First-principles data

Task: estimate the DFT (r2SCAN) result for an O atom (bonded to 2 In and 1 Ga; 3.80 Å from the defect) at an O vacancy holding two H (charge +2; as one H on metal and a hydroxyl; the missing O was bonded to 3 In and 1 Zn; nearest metals In at 1.8 Å, Zn at 2.0 Å, In at 2.4 Å, In at 2.6 Å and Ga at 3.5 Å) in amorphous InGaZnO4 (remark: such values missed their lab check; a learned potential made the glass; includes a lasting rearrangement of the glass).
Answer: quadrupole coupling C_Q of ¹⁷O 4.80 MHz and field-gradient asymmetry η 0.47